Task: estimate the DD-r²SCAN result for niobium on the hafnium site in monoclinic hafnium oxide (minimum-energy configuration at every charge state) (remark: not checked against measurements).
Answer: relaxation volume (charge +1, Fermi level at the valence band top) -4.5 Å³, relaxation volume (charge +1, Fermi level at the conduction band bottom) -3.2 Å³, slope of the formation energy with tensile biaxial strain in the (001) plane (charge +1, Fermi level at the valence band top) 100 meV/% and slope of the formation energy with tensile strain under uniaxial stress along [100] (charge +1, Fermi level at the valence band top) 67 meV/%